r²SCAN run on Fe10AlB3 [Fm-3m] finished: ρ = 6.82 g/cc, decomposition energy (negative if stable) = 90 meV atom⁻¹, crystal binding energy relative to isolated atoms = 5.04 eV atom⁻¹, DOS(E_F) = 0.44 per eV per atom
r²SCAN run on Ca2Al3Ge [R-3m, #166] finished: ρ = 3.13 g/cc, decomposition energy (negative if stable) = 53 meV atom⁻¹, crystal binding energy relative to isolated atoms = 3.55 eV atom⁻¹, DOS(E_F) = 0.38 per eV per atom
r²SCAN+rVV10 run on CuPtSbS2 [Pnma, #62] finished: ρ = 7.65 g/cc, decomposition energy (negative if stable) = 87 meV atom⁻¹, crystal binding energy relative to isolated atoms = 4.21 eV atom⁻¹, DOS(E_F) = 0.20 per eV per atom
r²SCAN run on Tm3Mg2Al [P4/mmm, #123] finished: ρ = 6.51 g/cc, decomposition energy (negative if stable) = 14 meV atom⁻¹, DOS(E_F) = 0.71 per eV per atom
r²SCAN run on CsCl-type EuCd finished: ρ = 7.36 g/cc, decomposition energy (negative if stable) = -58 meV atom⁻¹, crystal binding energy relative to isolated atoms = 2.02 eV atom⁻¹, DOS(E_F) = 0.72 per eV per atom
r²SCAN+rVV10 run on In24RuSi11S36 [P1, #1] finished: ρ = 4.06 g/cc, decomposition energy (negative if stable) = 134 meV atom⁻¹, crystal binding energy relative to isolated atoms = 3.80 eV atom⁻¹
r²SCAN run on TcAl2 [Fddd, #70] finished: ρ = 5.86 g/cc, crystal binding energy relative to isolated atoms = 4.96 eV atom⁻¹, DOS(E_F) = 0.549 per eV per atom
r²SCAN run on Bi25AlO39 [R3, #146], without spin polarization finished: ρ = 9.12 g/cc, crystal binding energy relative to isolated atoms = 3.99 eV atom⁻¹
r²SCAN run on Sc3SbO7 [C2221, #20] finished: ρ = 4.84 g/cc, decomposition energy (negative if stable) = 58 meV atom⁻¹, crystal binding energy relative to isolated atoms = 6.23 eV atom⁻¹
r²SCAN+rVV10 run on KLi2PTe4 [I-42m, #121] finished: ρ = 4.00 g/cc, decomposition energy (negative if stable) = 56 meV atom⁻¹, crystal binding energy relative to isolated atoms = 2.87 eV atom⁻¹
r²SCAN run on Sr4BiRuV6O22 [P1, #1] finished: ρ = 4.67 g/cc, decomposition energy (negative if stable) = 18 meV atom⁻¹, crystal binding energy relative to isolated atoms = 5.78 eV atom⁻¹
r²SCAN run on Ca2GeO4 [Pnma] finished: ρ = 3.56 g/cc, decomposition energy (negative if stable) = -34 meV atom⁻¹, crystal binding energy relative to isolated atoms = 5.58 eV atom⁻¹ [measured: density = 3.53 g/cm³ (γ, olivine type)]